Computed values

Q: What does LAK on r2SCAN geometries give for InGaZnO4 (space group R3m) doped with 1.4×10²¹ cm⁻³ Mn on 11.1% of the Ga sites (crystalline, separate Ga and Zn layers, periodic dopants (q = 0), undoped r2SCAN cell, w/o SOC) (remark: not checked against measurements; the valence band edge is ill-defined)?
A: The theoretical majority-channel Mn d gap-level centroid, E − E_VBM is 0.080 eV, the theoretical bottom of the majority-spin Mn d level in the gap, above the valence band edge is -0.06 eV, the theoretical top of the spin-majority Mn d states within the gap relative to the valence band maximum is 0.15 eV, the occupation of the majority-spin Mn d level in the band gap is 100 % and the share on Mn of the majority-spin Mn d level in the gap is 46 %.

Task: estimate the HSE06 on r2SCAN geometries result for ZnO (hexagonal, P63mc) with 6.25% Mn occupancy on the Zn site (2.6×10²¹ cm⁻³) (neutral dopants on a regular lattice, r2SCAN cell of the dopant-free crystal, SOC off) (remark: not checked against measurements; the valence band edge is ill-defined).
Answer: theoretical majority-channel Mn d gap-level centroid, E − E_VBM 0.60 eV, theoretical bottom of the majority-spin Mn d level in the gap, above the valence band edge 0.40 eV, theoretical top of the spin-majority Mn d states within the gap relative to the valence band maximum 0.93 eV, occupation of the majority-spin Mn d level in the band gap 100 % and share on Mn of the majority-spin Mn d level in the gap 59 %